Formula & Case & Functional & Remark & Result \\
\hline
a free-standing (100) film of 8 cation layers cut from tetragonal (P42/nmc) Hf0.5Zr0.5O2 & indexed on a 3.6 × 3.6 × 5.2 Å cell, Hf and Zr in alternate planes, with 1 H2O taken up on each face per 37 Å² cell & one-shot HSE06 on r²SCAN+rVV10 orbitals and geometries & the same calculation in r2SCAN+rVV10 missed its lab check; it may have no barrier to the lower form; only metastable & surface energy per unit area (mean of both faces, relative to the crystal and free H2O at 0 K) 0.61 J m⁻² \\
a free-standing (010) film of 3 cation layers cut from polar orthorhombic (Pca21) HfO2 & polar axis c, bare & r²SCAN+rVV10 & not checked against measurements; it may have no barrier to the lower form; only metastable & surface energy per unit area (mean of both faces) 2.67 J m⁻²; energy with respect to the bulk monoclinic (P21/c) phase 1507.2 meV per cation; E − E$_{min}$ (E$_{min}$: lowest energy found for this film) 452 meV per cation; vacuum-level difference ΔE$_{vac}$ between the two sides (absolute value) 0.23 eV \\
unsupported ($\bar{1}$01) nanosheet comprising 8 cationic layers of m-ZrO$_2$ (P21/c) & 2 O replaced by 2 F apiece on each surface per 35 Å² cell & r²SCAN+rVV10 & not checked against measurements & surface energy per unit area (mean of both faces, relative to the crystal and free HF and H2O at 0 K) -0.42 J m⁻²; ΔE vs. bulk m-phase (P21/c) and free HF and H$_2$O at 0 K -115.0 meV per cation; total-energy change per oxygen atom of the bare film replaced by 2 F, with uptake of HF and release of H$_2$O (exothermic if negative) -2.286 eV; vacuum-level difference ΔE$_{vac}$ between the two sides (absolute value) 0.00 eV; ionization energy shift with respect to the bare film (referenced to the bulk band edge, average of both faces) 1.89 eV \\